{"formula": "the aqueous conversion of [Ce(C4H5O6)(H2O)6]²⁺ (square antiprismatic, doublet, ligand bound by 1 alcohol OH and 1 carboxyl O, protonated at alcohol O, carboxyl O and coordinated alcohol O) to [Ce(C4H5O6)(H2O)8]²⁺ (tricapped trigonal prismatic, doublet, ligand bound by 1 carboxyl O, protonated at alcohol O ×2 and carboxyl O)", "case": "balanced by liquid water; ligand, in any protonation state: L-tartrate", "xc": "PBE0-D3(BJ)/SMD//B3LYP-D4 with no outer waters", "remark": "not checked against measurements", "Gibbs energy change under standard-state conditions at 25 °C [kJ/mol]": 14.2}
{"formula": "MgZnO2 (Pmc21) with F replacing 6.25% of the O atoms, i.e. 2.6×10²¹ F atoms per cm³", "case": "ordered alloy, periodic array of neutral dopants, site beside 2 Mg and 2 Zn, at the undoped r2SCAN lattice, site symmetry m, no spin-orbit coupling", "xc": "LAK on r2SCAN geometries", "remark": "not checked against measurements; another form is close in energy, and other methods may prefer it", "free electrons per dopant": 1}